Computed values

TiRu2 (space group Cmmm)
functional: rSCAN
electronic DOS in a window of about ±0.2 eV centered on the Fermi energy: 1.125 states/eV per atom

WPtAg intermetallic (space group P4/nmm, #129), -1.2% equibiaxial strain in (001)
functional: PBEsol
electronic DOS in a window of about ±0.2 eV centered on the Fermi energy: 0.441 states/eV per atom
ΔE vs. the undeformed cell: 5.997 meV atom⁻¹
mean biaxial stress (tension positive): -5.039 GPa

CaZnPb intermetallic (space group P6_3mc, #186), under 0.5 GPa
functional: r2SCAN
electronic DOS in a window of about ±0.2 eV centered on the Fermi energy: 0.094 states/eV per atom

BGa3P3Sb (space group P3m1)
functional: r2SCAN
electronic DOS in a window of about ±0.2 eV centered on the Fermi energy: 0.138 states/eV per atom

SrLiZn2Ga intermetallic (space group Imm2, #44)
functional: LDA
electronic DOS in a window of about ±0.2 eV centered on the Fermi energy: 0.528 states/eV per atom

PdNiIn intermetallic (space group P4/nmm, #129)
functional: HSE06
electronic DOS in a window of about ±0.2 eV centered on the Fermi energy: 0.374 states/eV per atom

Pd5Pt intermetallic (space group Cmmm, #65)
functional: HSE06
electronic DOS in a window of about ±0.2 eV centered on the Fermi energy: 1.207 states/eV per atom

ordered GeS0.2Te0.8 (space group R3m, #160)
functional: PBEsol
remark: doubtful: it relaxed to a cell whose proportions differ from the given one's by over 8%
electronic DOS in a window of about ±0.2 eV centered on the Fermi energy: 0.110 states/eV per atom

PdAl2 intermetallic (space group Fm-3m, #225), strained +4.5% in shear between [110] and [001]
functional: TM
electronic DOS in a window of about ±0.2 eV centered on the Fermi energy: 0.386 states/eV per atom
average vF: 10.38 10⁵ m/s
ΔE vs. the undeformed cell: 3.351 meV atom⁻¹
shear stress: 1.553 GPa

hafnium zirconium nitride (HfZr3N) (space group Pm-3m, #221)
functional: AM05
electronic DOS in a window of about ±0.2 eV centered on the Fermi energy: 0.862 states/eV per atom

W2Co3Cu intermetallic (space group R-3m, #166)
functional: r2SCAN
remark: doubtful: the cells may be in different spin or electronic states, so their differences needn't come from the stated change
electronic DOS in a window of about ±0.2 eV centered on the Fermi energy: 0.853 states/eV per atom
Hill shear modulus: 104.6 GPa
Hill-averaged Young's modulus: 275.8 GPa
elastic constant C11: 432.0 GPa
elastic constant C12: 190.1 GPa
elastic constant C13: 162.1 GPa

tantalum molybdenum nitride (TaMo2N3) (space group Amm2, #38)
functional: HSE06
electronic DOS in a window of about ±0.2 eV centered on the Fermi energy: 0.411 states/eV per atom